Crystal, Space group, System, Method, ΔE_f [eV/atom], experiment
VNaH4, P-6, -, r2SCAN, -0.18, -
Rh4Bi2SbAs, Pm, -, r2SCAN, -0.34, -
Pt2PdY, P4/mmm, -, r2SCAN, -1.01, -
Li2VSiO5, P4/nmm, -, r2SCAN, -2.73, -
CoBa4O5, P4/nmm, -, r2SCAN+U, -2.52, -
PbSe, P63/m, -, PBE, -0.49, "PbSe (Fm-3m): formation enthalpy -24.6 kcal/mol, or -0.533 eV/atom (298 K)"
Mo2RuSe4, P-1, -, r2SCAN, -0.68, -
FeNiP2S6, C2, -, r2SCAN+rVV10, -0.42, -
GdPdHg, P-62m, -, PBE, -0.71, -
Rh5SrSi3, Cmcm, -, r2SCAN, -0.72, -
AgBaGe, P-6m2, -, r2SCAN, -0.44, -
Zn5Ba, Cmcm, treated as non-magnetic, r2SCAN, -0.26, -
CdRb6O4, P63mc, -, r2SCAN+rVV10, -1.24, -
vacancy-ordered double perovskite cesium hexachlororuthenate(IV), -, -, PBE, -1.31, -
Bi2TlMg2Na, P4mm, -, r2SCAN+rVV10, -0.35, -
dehydroxylated pyrophyllite (Al2Si4O11), P-1, -, r2SCAN+rVV10, -3.10, -
IrNi9Zr2, P-4m2, -, r2SCAN, -0.34, -
La2Ca3N3, I4/mmm, -, r2SCAN, -1.06, -
LuYCl6, P312, -, r2SCAN0, -2.66, -
Pb2CuMoO6, C2/c, -, r2SCAN, -1.52, -
In2CaN2, R-3m, -, r2SCAN, -0.49, -
Li2HfCl4F2, I4/mmm, -, r2SCAN+rVV10, -2.59, -
Ni2ScRuO6, R3, -, r2SCAN+U, -1.83, -
barium cobalt orthosilicate, P63, -, r2SCAN+U, -2.72, -